Simulation summary

We ran r2SCAN on Ni8MgCa3 in #160 (remark: metallic, and in good metals electrons carry most of the heat) and found that its B/G is 2.15, its longitudinal acoustic velocity is 5.46 km/s, its transverse speed of sound is 2.93 km/s, its Debye sound velocity vD is 3.27 km/s, its Debye temperature θD is 399 K and its minimum lattice contribution to the thermal conductivity is 1.1 W m⁻¹ K⁻¹. When IrAl2O6 in #136 is calculated with r2SCAN, the B/G is 1.89, the longitudinal acoustic velocity is 7.90 km/s, the transverse speed of sound is 4.40 km/s, the Debye sound velocity vD is 4.90 km/s, the Debye temperature θD is 689 K and the minimum lattice contribution to the thermal conductivity is 2.1 W m⁻¹ K⁻¹. We ran r2SCAN on LiNaGe4O9 in #29 and found that its B/G is 1.95, its longitudinal acoustic velocity is 6.10 km/s, its transverse speed of sound is 3.37 km/s, its Debye sound velocity vD is 3.75 km/s, its Debye temperature θD is 493 K and its minimum lattice contribution to the thermal conductivity is 1.4 W m⁻¹ K⁻¹. We ran r2SCAN on RhIr3Al4 in I4/mmm (remark: metallic, and in good metals electrons carry most of the heat) and found that its B/G is 2.07, its longitudinal acoustic velocity is 5.71 km/s, its transverse speed of sound is 3.09 km/s, its Debye sound velocity vD is 3.45 km/s, its Debye temperature θD is 433 K and its minimum lattice contribution to the thermal conductivity is 1.2 W m⁻¹ K⁻¹. We ran r2SCAN on Cu2Er2O5 in #33 and found that its B/G is 2.43, its longitudinal acoustic velocity is 5.22 km/s, its transverse speed of sound is 2.69 km/s, its Debye sound velocity vD is 3.01 km/s, its Debye temperature θD is 384 K and its minimum lattice contribution to the thermal conductivity is 1.1 W m⁻¹ K⁻¹. When Rh6Ni2W in #12 is calculated with r2SCAN (remark: metallic, and in good metals electrons carry most of the heat), the B/G is 2.04, the longitudinal acoustic velocity is 5.91 km/s, the transverse speed of sound is 3.22 km/s, the Debye sound velocity vD is 3.59 km/s, the Debye temperature θD is 451 K and the minimum lattice contribution to the thermal conductivity is 1.2 W m⁻¹ K⁻¹. We ran r2SCAN+rVV10 on PtRhCa6 in #38 (remark: metallic, and in good metals electrons carry most of the heat) and found that its B/G is 1.80, its longitudinal acoustic velocity is 3.72 km/s, its transverse speed of sound is 2.10 km/s, its Debye sound velocity vD is 2.34 km/s, its Debye temperature θD is 225 K and its minimum lattice contribution to the thermal conductivity is 0.46 W m⁻¹ K⁻¹. We ran r2SCAN on YAu2Zn5 in Immm (remark: metallic, and in good metals electrons carry most of the heat) and found that its B/G is 3.26, its longitudinal acoustic velocity is 3.80 km/s, its transverse speed of sound is 1.77 km/s, its Debye sound velocity vD is 2.00 km/s, its Debye temperature θD is 228 K and its minimum lattice contribution to the thermal conductivity is 0.60 W m⁻¹ K⁻¹. When TaWCo6 in P-6m2 is calculated with r2SCAN (remark: metallic, and in good metals electrons carry most of the heat), the B/G is 1.97, the longitudinal acoustic velocity is 5.51 km/s, the transverse speed of sound is 3.03 km/s, the Debye sound velocity vD is 3.38 km/s, the Debye temperature θD is 443 K and the minimum lattice contribution to the thermal conductivity is 1.2 W m⁻¹ K⁻¹. When SnGa4Au3Ba2 in #115 is calculated with r2SCAN (remark: metallic, and in good metals electrons carry most of the heat), the B/G is 2.62, the longitudinal acoustic velocity is 3.31 km/s, the transverse speed of sound is 1.67 km/s, the Debye sound velocity vD is 1.87 km/s, the Debye temperature θD is 194 K and the minimum lattice contribution to the thermal conductivity is 0.45 W m⁻¹ K⁻¹. When Sc6Fe2Au in Immm is calculated with r2SCAN (remark: metallic, and in good metals electrons carry most of the heat), the B/G is 2.26, the longitudinal acoustic velocity is 4.72 km/s, the transverse speed of sound is 2.49 km/s, the Debye sound velocity vD is 2.78 km/s, the Debye temperature θD is 305 K and the minimum lattice contribution to the thermal conductivity is 0.73 W m⁻¹ K⁻¹. We ran r2SCAN on In2Au4MgLa in #166 (remark: metallic, and in good metals electrons carry most of the heat) and found that its B/G is 3.23, its longitudinal acoustic velocity is 3.21 km/s, its transverse speed of sound is 1.50 km/s, its Debye sound velocity vD is 1.69 km/s, its Debye temperature θD is 181 K and its minimum lattice contribution to the thermal conductivity is 0.45 W m⁻¹ K⁻¹. We ran r2SCAN+rVV10 on AuBiCl6 in #2 and found that its B/G is 2.00, its longitudinal acoustic velocity is 2.55 km/s, its transverse speed of sound is 1.40 km/s, its Debye sound velocity vD is 1.56 km/s, its Debye temperature θD is 156 K and its minimum lattice contribution to the thermal conductivity is 0.34 W m⁻¹ K⁻¹. We ran r2SCAN+rVV10 on CrAsSe3 in #62 and found that its B/G is 1.54, its longitudinal acoustic velocity is 3.45 km/s, its transverse speed of sound is 2.03 km/s, its Debye sound velocity vD is 2.25 km/s, its Debye temperature θD is 238 K and its minimum lattice contribution to the thermal conductivity is 0.52 W m⁻¹ K⁻¹. When C26H32Cl2N4NiO2 in #2 is calculated with r2SCAN+rVV10, the B/G is 2.30, the longitudinal acoustic velocity is 3.95 km/s, the transverse speed of sound is 2.07 km/s, the Debye sound velocity vD is 2.32 km/s, the Debye temperature θD is 334 K and the minimum lattice contribution to the thermal conductivity is 1.1 W m⁻¹ K⁻¹. We ran r2SCAN on Sn2Zn2KCs3 in #6 and found that its B/G is 2.44, its longitudinal acoustic velocity is 2.26 km/s, its transverse speed of sound is 1.17 km/s, its Debye sound velocity vD is 1.31 km/s, its Debye temperature θD is 112 K and its minimum lattice contribution to the thermal conductivity is 0.21 W m⁻¹ K⁻¹. When EuLiO2 in #62 is calculated with r2SCAN, the B/G is 2.29, the longitudinal acoustic velocity is 5.36 km/s, the transverse speed of sound is 2.82 km/s, the Debye sound velocity vD is 3.15 km/s, the Debye temperature θD is 397 K and the minimum lattice contribution to the thermal conductivity is 1.1 W m⁻¹ K⁻¹. When AuRuSr2N in #123 is calculated with r2SCAN (remark: metallic, and in good metals electrons carry most of the heat), the B/G is 1.94, the longitudinal acoustic velocity is 4.17 km/s, the transverse speed of sound is 2.31 km/s, the Debye sound velocity vD is 2.57 km/s, the Debye temperature θD is 273 K and the minimum lattice contribution to the thermal conductivity is 0.62 W m⁻¹ K⁻¹. When Al2FeS4 in #121 is calculated with r2SCAN, the B/G is 1.75, the longitudinal acoustic velocity is 5.68 km/s, the transverse speed of sound is 3.23 km/s, the Debye sound velocity vD is 3.59 km/s, the Debye temperature θD is 388 K and the minimum lattice contribution to the thermal conductivity is 0.89 W m⁻¹ K⁻¹. When TlZnLa in #194 is calculated with r2SCAN (remark: metallic, and in good metals electrons carry most of the heat), the B/G is 1.45, the longitudinal acoustic velocity is 3.64 km/s, the transverse speed of sound is 2.18 km/s, the Debye sound velocity vD is 2.41 km/s, the Debye temperature θD is 242 K and the minimum lattice contribution to the thermal conductivity is 0.50 W m⁻¹ K⁻¹. When PdGeTe in P213 is calculated with r2SCAN (remark: metallic, and in good metals electrons carry most of the heat), the B/G is 2.26, the longitudinal acoustic velocity is 4.36 km/s, the transverse speed of sound is 2.30 km/s, the Debye sound velocity vD is 2.57 km/s, the Debye temperature θD is 277 K and the minimum lattice contribution to the thermal conductivity is 0.65 W m⁻¹ K⁻¹. We ran r2SCAN on La5Mg2 in C2/m (remark: metallic, and in good metals electrons carry most of the heat) and found that its B/G is 1.58, its longitudinal acoustic velocity is 3.19 km/s, its transverse speed of sound is 1.87 km/s, its Debye sound velocity vD is 2.07 km/s, its Debye temperature θD is 189 K and its minimum lattice contribution to the thermal conductivity is 0.36 W m⁻¹ K⁻¹. We ran r2SCAN on ZnNi3Sr2Ge4 in #115 (remark: metallic, and in good metals electrons carry most of the heat) and found that its B/G is 1.90, its longitudinal acoustic velocity is 4.81 km/s, its transverse speed of sound is 2.67 km/s, its Debye sound velocity vD is 2.98 km/s, its Debye temperature θD is 340 K and its minimum lattice contribution to the thermal conductivity is 0.83 W m⁻¹ K⁻¹. When BaC2O4·2H2O in #14 is calculated with r2SCAN+rVV10, the B/G is 2.49, the longitudinal acoustic velocity is 4.60 km/s, the transverse speed of sound is 2.35 km/s, the Debye sound velocity vD is 2.64 km/s, the Debye temperature θD is 358 K and the minimum lattice contribution to the thermal conductivity is 1.1 W m⁻¹ K⁻¹. We ran r2SCAN on Al4ZnNi5 in #123 (remark: metallic, and in good metals electrons carry most of the heat) and found that its B/G is 2.37, its longitudinal acoustic velocity is 6.43 km/s, its transverse speed of sound is 3.34 km/s, its Debye sound velocity vD is 3.74 km/s, its Debye temperature θD is 490 K and its minimum lattice contribution to the thermal conductivity is 1.4 W m⁻¹ K⁻¹. We ran r2SCAN on Sn4ZnCo2 in #166 (remark: metallic, and in good metals electrons carry most of the heat) and found that its B/G is 2.05, its longitudinal acoustic velocity is 4.39 km/s, its transverse speed of sound is 2.39 km/s, its Debye sound velocity vD is 2.66 km/s, its Debye temperature θD is 297 K and its minimum lattice contribution to the thermal conductivity is 0.71 W m⁻¹ K⁻¹. We ran r2SCAN+rVV10 on Zr2La2O5Te2 in #139 and found that its B/G is 1.56, its longitudinal acoustic velocity is 4.46 km/s, its transverse speed of sound is 2.62 km/s, its Debye sound velocity vD is 2.91 km/s, its Debye temperature θD is 316 K and its minimum lattice contribution to the thermal conductivity is 0.72 W m⁻¹ K⁻¹. When Al2Bi2CaO7 in #155 is calculated with r2SCAN, the B/G is 2.40, the longitudinal acoustic velocity is 4.27 km/s, the transverse speed of sound is 2.21 km/s, the Debye sound velocity vD is 2.47 km/s, the Debye temperature θD is 295 K and the minimum lattice contribution to the thermal conductivity is 0.77 W m⁻¹ K⁻¹. We ran r2SCAN on antiperovskite AlSm3C (remark: metallic, and in good metals electrons carry most of the heat) and found that its B/G is 1.32, its longitudinal acoustic velocity is 4.77 km/s, its transverse speed of sound is 2.93 km/s, its Debye sound velocity vD is 3.24 km/s, its Debye temperature θD is 329 K and its minimum lattice contribution to the thermal conductivity is 0.69 W m⁻¹ K⁻¹. When GaPtTiMg in #216 is calculated with r2SCAN (remark: metallic, and in good metals electrons carry most of the heat), the B/G is 4.07, the longitudinal acoustic velocity is 4.47 km/s, the transverse speed of sound is 1.92 km/s, the Debye sound velocity vD is 2.17 km/s, the Debye temperature θD is 257 K and the minimum lattice contribution to the thermal conductivity is 0.73 W m⁻¹ K⁻¹. We ran r2SCAN on IrMnBaP2 in #119 (remark: metallic, and in good metals electrons carry most of the heat) and found that its B/G is 1.99, its longitudinal acoustic velocity is 4.05 km/s, its transverse speed of sound is 2.22 km/s, its Debye sound velocity vD is 2.47 km/s, its Debye temperature θD is 272 K and its minimum lattice contribution to the thermal conductivity is 0.64 W m⁻¹ K⁻¹. We ran r2SCAN on Li2PbGeS4 in I-42m and found that its B/G is 2.09, its longitudinal acoustic velocity is 4.02 km/s, its transverse speed of sound is 2.17 km/s, its Debye sound velocity vD is 2.43 km/s, its Debye temperature θD is 262 K and its minimum lattice contribution to the thermal conductivity is 0.61 W m⁻¹ K⁻¹.